First-principles data

WC run on Pt3Ni in Pmmm finished: DOS within ~0.2 eV of E_F = 1.804 states/eV per atom, Fermi velocity averaged over the Fermi surface = 2.699 10⁵ m/s, spin polarisation near the Fermi level = -24.42 %, largest on-site spin moment = 0.644 μ_B
r2SCAN run on (10-10)-oriented Fe3Al2Ge surface in P63/mmc, hexagonal, 12.6 Å film finished: magnetic moment = 1.06 μ_B/atom
PBEsol run on AgSb in P21/m, monoclinic finished: DOS within ~0.4 eV of E_F = 0.437 states/eV per atom
SG4 run on Sn3PtS4Se4 in P3m1, trigonal, Al at the Sn position (Al_Sn) (site 1 of 3), 1 in 9 (remark: doubtful: it includes the strain energy of another functional's geometry) finished: substitution energy E_sub = -0.57 eV
PET-OMat-S (machine-learned potential) run on LaZnIn in P63mc, hexagonal, Hg at the In position (Hg_In), 1 in 8 finished: substitution energy E_sub = 0.23 eV
LDA run on (0001)-oriented Mn2Ga2Sn surface in P-3m1, trigonal, 9.9 Å film finished: work function Φ = 4.74 eV
TM run on FeB-type TiSi, Sb at the Ti position (Sb_Ti), 1 in 16 (remark: doubtful: it includes the strain energy of another functional's geometry) finished: substitution energy E_sub = 4.73 eV
PET-OMat-S (machine-learned potential) run on (100)-oriented Cu3In surface in I4/mmm, tetragonal, 3.8 Å film finished: surface energy γ = 1.07 J m⁻²
vdW-DF2 run on (001)-oriented MnO2 surface in Fd-3m, cubic, 8.0 Å film (remark: not the ground state) finished: work function Φ = 6.24 eV [expt.: MnO2 (β, P42/mnm): work function 5.38 eV (pyrolytic, n-type, high vacuum after heat treatment)]
HSE06 run on TaW6Mo in Cmmm, orthorhombic finished: DOS within ~0.4 eV of E_F = 0.306 states/eV per atom
PET-OMAD-S (machine-learned potential) run on Cu2SnTe3 in Cm, monoclinic, Mg at the Cu position (Mg_Cu), 1 in 10 finished: substitution energy E_sub = -1.10 eV
r2SCAN+SOC run on Cu4In3AlSe8 in P1, triclinic, Zn at the In position (Zn_In) (site 1 of 3), 1 in 6 (remark: doubtful: it includes the strain energy of another functional's geometry) finished: substitution energy E_sub = 0.08 eV
PBEsol+SOC run on TiCoSi in P21/m, (010) surface, 3.6 Å film finished: surface energy γ = 2.59 J m⁻²
r2SCAN run on La6Ag5Al in Cmmm, (010) surface, 8.0 Å film finished: DOS within ~0.2 eV of E_F = 0.958 states/eV per atom
vdW-DF2 run on CaPt3Al2 in P6/mmm finished: compression modulus = 109 GPa
PBEsol run on TaMn4Rh in F-43m, cubic, Ru at the Rh position (Ru_Rh), 1 in 4 (remark: doubtful: the average over energy may be far from the value at the Fermi level itself, and can even change the other way) finished: DOS within ~0.4 eV of E_F = 1.222 states/eV per atom
r2SCAN run on Zr8Si in I4/mmm, tetragonal finished: DOS within ~0.4 eV of E_F = 1.064 states/eV per atom
r2SCAN run on CuSbSnS4 in Imma, orthorhombic finished: DOS within ~0.4 eV of E_F = 0.220 states/eV per atom
r2SCAN+rVV10 run on MnPSe4 in C2/m (remark: doubtful: it includes the strain energy of another functional's geometry) finished: formation energy from the elements = -0.33 eV/atom
HSE06 run on NaMoIn2F6 in P4/mmm, tetragonal finished: magnetic moment = 0.30 μ_B/atom
TM run on Cd4S3Te in Pm, monoclinic, neutral missing Cd atom (v_Cd) (site 2 of 4), 32-atom cell (remark: doubtful) finished: M_tot per cell = 0.285 μ_B, largest on-site spin moment = 0.038 μ_B
PBEsol run on MgCd3SeTe3 in P3m1, neutral Cd vacancy (next to 1 Se and 3 Te), 32-atom cell, from the pure elements (remark: doubtful) finished: defect formation enthalpy ΔH_f = 2.56 eV
HISS run on (010)-oriented Ba2ThAg2Se5 surface in C2/m, monoclinic, 8.7 Å film finished: electron affinity (EA) = 2.90 eV
HSE06 run on Ca2La3Sn3 in P63/mcm, hexagonal, neutral H in an interstitial position (H_i), 32-atom cell, from the pure elements (remark: doubtful: it includes the strain energy of another functional's geometry) finished: defect formation enthalpy ΔH_f = -0.93 eV
r2SCAN run on TiTaPt2Al4 in Pmm2, neutral Ta-on-Al antisite (site 2 of 4), 32-atom cell, from the pure elements finished: defect formation enthalpy ΔH_f = 0.11 eV
HSE12 run on CuIrS2, thin (11-20)-oriented layer, about 14 Å thick (on the ordered crystal's own axes), with Ti for the outermost Ir (remark: doubtful: this k-mesh is coarse for a metal) finished: work function Φ = 4.32 eV
PBEsol+D3 run on AsSeCl in C2/m, monoclinic, isolated sheet, 1 layer finished: cleaving energy = 0.38 J m⁻²
PBEsol run on SnPbSeTe in I-4m2, tetragonal finished: optical reflectance for 589 nm light = 69.72 %, refractive index n (λ = 589 nm) = 4.611, refractive index n (λ = 193 nm) = 1.379, extinction coefficient k at 193 nm = 1.854
PBEsol run on La2GaAl7 in P-4m2, tetragonal finished: DOS within ~0.4 eV of E_F = 0.483 states/eV per atom
MACE-MPA-0 (machine-learned potential) run on CaLaPd4Ge2 in P-6m2, hexagonal, Sn at the Ge position (Sn_Ge), 1 in 8 finished: substitution energy E_sub = -0.04 eV
r2SCAN+SOC run on (001)-oriented Ti5Ru6Al surface in Immm, orthorhombic, 19.3 Å film finished: DOS within ~0.2 eV of E_F = 0.371 states/eV per atom
mTASK run on NiCu5Al4 in P3m1, trigonal, In at the Al position (In_Al) (site 2 of 4), 8.33% In (remark: doubtful) finished: M_tot per cell = 1.85 μ_B